Calculated properties

The band of the antisymmetric C-H stretch of CH3 bonded to N (the 2nd highest in wavenumber of 3 such; 3 modes per cell) at the reacting site after the step Hf-O-H* + SiH(NMe2)3 → Hf-O-SiH(NMe2)2* + HNMe2 (earlier: HfCl4 binds at O-H and loses Cl as HCl, then H2O replaces the grafted group's Cl with OH, releasing HCl (three times)) on (101) surface of α-cristobalite SiO2 with 4.9 Q³ silanols/nm² (simulation cell of 1.6 nm²) was studied in PBEsol (remark: the product may have lower forms), where its mean length of the bonds involved in the stretch equals 1.106 Å.